According to PBEsol ΔSCF on r2SCAN+rVV10 geometries, a Si atom (in H2ISi; bonded to 2 H and I, and to N of the surface) of reacted SiH2I2 (split into H2ISi (on N and Si) and I (on Si)) on bare β-Si3N4(0001) (coverage 0.67 per nm²) (remark: its lab check passed, but had no case like this; the surface is metastable, as it has a lower form; other products may be lower) has an EB(Si 2p3/2) (adsorbate-free surface E_vac = 0, calibrated to one experimental line) of 107.18 eV and a Si 2p3/2 CLS relative to the substrate component of 0.45 eV.
According to r2SCAN ΔSCF on r2SCAN+rVV10 geometries, a surface Si atom (bonded to H and 2 Si, and to O of the adsorbate; 1.6 Å below the adsorbate-free surface's top heavy atom) beside reacted N2O (split into N2 (with no bond to the surface) and O (on Si)) on Si(100)-(2×1), with one NH2 and one H on each dimer, and every NH2 on the same side of the row (coverage 0.85 per nm²) (remark: other products may be lower) has an EB(Si 2p3/2) (adsorbate-free surface E_vac = 0, calibrated to one experimental line) of 104.54 eV, a Si 2p3/2 CLS relative to the substrate component of 1.29 eV, a Si 2p3/2 XPS shift due to initial-state effects, measured from the substrate's own peak of 0.64 eV and a Si 2p3/2 final-state shift vs. the substrate line of 0.65 eV.
According to r2SCAN ΔSCF on r2SCAN+rVV10 geometries, a Si atom (in Cl3Si; bonded to 3 Cl, and to O of the surface) of reacted SiCl4 (split into Cl3Si (on Hf and O) and Cl (on Hf)) on bare, unpassivated (001) surface of the monoclinic polymorph of HfO2 (surface coverage 0.95 nm⁻²) (remark: its lab check passed, but had no case like this; the surface is metastable, as it has a lower form; includes a rearrangement of the slab; other products may be lower) has an EB(Si 2p3/2) (adsorbate-free surface E_vac = 0, calibrated to one experimental line) of 109.13 eV.
At the r2SCAN ΔSCF on r2SCAN+rVV10 geometries level, a surface Si atom (bonded to 3 Co and Si, and to O of the adsorbate; 0.6 Å above the adsorbate-free surface's top heavy atom) beside intact adsorbed RuO4 on CoSi2(111) (bare, Si-Co-Si termination) (surface coverage 0.91 nm⁻²) (remark: its lab check passed, but had no case like this; partly dissociated, with a bond stretched by over 18%; may be in another magnetic state; at best metastable, as a reacted form is lower; a bond of the surface opens) shows a binding energy of the Si 2p3/2 photoemission line (zero at the Fermi level, calibrated using one measured line) of 98.70 eV, a Si 2p3/2 CLS relative to the substrate component of -0.69 eV, a Si 2p3/2 XPS shift due to initial-state effects, measured from the substrate's own peak of -0.15 eV and a Si 2p3/2 final-state shift vs. the substrate line of -0.54 eV.